formula & space group & system & functional & remark & result \\
\hline
In4AlPSb4 & Imm2 & (100) surface, 8.9 Å film & r²SCAN & - & ionisation energy 4.96 eV \\
tetragonal CdSiP$_{2}$ & I$\bar{4}$2d, tetragonal & Sb dopant on a Cd site (Sb$_\text{Cd}$), substituted fraction x = 1/8 & r²SCAN & - & lattice constant a 5.796 angstrom; lattice parameter c 10.24 angstrom; mean dopant-site bond length (CN = 4) 2.686 angstrom; change in cell volume per atom 1.234 % \\
orthorhombic CuCNSe & Cmc2$_{1}$, orthorhombic & - & GGA-PBEsol & - & cell volume per atom 19.1 Å3/atom \\
hexagonal YbCdSn & P$\bar{6}$2m, hexagonal & - & SevenNet-0 (machine-learned potential) & - & enthalpy of formation -0.56 eV atom⁻¹ \\
trigonal Hf$_{3}$RhCo$_{2}$Al$_{3}$ & P31m, trigonal & neutral Al-site vacancy (V$_\text{Al}$), supercell size: 27 atoms & r²SCAN & - & near-Fermi-level density of states (DOS, window half-width ≈ 0.4 eV) 0.599 states/eV per atom \\
LaScAl2 & P4/mmm & Zn substituting for Al, 5% Zn & MS-PBEl & - & near-Fermi-level density of states (DOS, window half-width ≈ 0.4 eV) 0.571 states/eV per atom \\
monoclinic InAl$_{3}$AsSb$_{3}$ & Pm, monoclinic & neutral In-site vacancy (V$_\text{In}$), 32-atom supercell, elemental reference states & r²SCAN & doubtful & energy of formation 2.53 eV \\
CsH2I & Pmmn & Te substituting for I, 1 in 8 & WC & - & total spin magnetic moment of the cell 1 Bohr magnetons; max. atomic spin moment m$_{s}$ 0.812 Bohr magnetons \\